Computed values

Formula	Symmetry	System	Functional	Result
ZrPt₂Cu	P4/mmm, tetragonal	(211) facet	DFT (r2SCAN)	specific surface energy 1.53 J m⁻²
Hf₂Ge	I4/mcm, tetragonal	-	r2SCAN+rVV10	enthalpy of formation -0.74 eV/atom
CdZn4Te5	I-4	neutral Te vacancy	r2SCANh	change in total supercell magnetisation on introducing a vacancy 0.00 Bohr magnetons
Rb₂Na₁₆Ba	R3m, rhombohedral	-	r2SCAN+rVV10	modulus of rigidity (G) 3 GPa; Young's modulus (Y) 7 GPa
ordered Ta₀.₂₅Nb₀.₇₅	Fm3̄m, cubic	-	DFT (r2SCAN)	average energy of a set of vacancies 2.64 eV
ordered CdSe₀.₂₅S₀.₇₅	Pmn2₁, orthorhombic	O at an interstitial site (Oᵢ)	the study of a defect (r2SCAN, against HSE06's band edges)	mid-gap defect formation energy in the most favourable chemical-potential limit 1.95 eV; formation energy of the interstitial with the Fermi level at midgap, referenced to the pure element 0.05 eV
SrLaPt₈B₂	P6/mmm, hexagonal	(101̄0) facet	DFT (r2SCAN)	specific surface energy 1.50 J m⁻²
Mn₃PdO₈	R3̄m, rhombohedral	-	r2SCAN+U+rVV10	modulus of rigidity (G) 51 GPa; Young's modulus (Y) 126 GPa